1. tetragonal Ge2NbO8Y (space group I-4): CAM-B3LYP mean atomic volume 10.6 Å³/atom
2. tetragonal AlPSe4 (space group I-4): DFT-r2SCAN mean atomic volume 26.7 Å³/atom
3. tetragonal InNiSi2Y (space group I-4m2): DFT-HSE06 mean atomic volume 17.5 Å³/atom
4. Co4Si (space group I4/m): DFT-r2SCAN mean atomic volume 10.8 Å³/atom
5. tetragonal AgCo2Ni3 (space group P4/mmm), (001) in-plane biaxial strain of +1.5%: DFT-PBEsol mean atomic volume 11.6 Å³/atom
6. tetragonal RhRuZr4 (space group P4/mmm): DFT-PBEsol mean atomic volume 18.5 Å³/atom
7. Zr2AgIn (space group Pmmm): LAK mean atomic volume 22.3 Å³/atom
8. NaTaOCl4 (space group C2), -2.4% biaxial strain in the (100) plane: r2SCAN+D3(BJ) mean atomic volume 21.6 Å³/atom
9. cubic Os3Ta (space group Pm-3m): DFT-r2SCAN mean atomic volume 14.9 Å³/atom
10. MgSe (space group P42/mnm), -0.8% biaxial strain in the (100) plane: PBEsol+D4 mean atomic volume 26.8 Å³/atom
11. rhombohedral Cd7S5Te2 (space group R3m): DFT-HSE06 mean atomic volume 28.1 Å³/atom
12. WCoPt (space group Imm2), -1% uniaxial strain along [010]: DFT-r2SCAN mean atomic volume 13.6 Å³/atom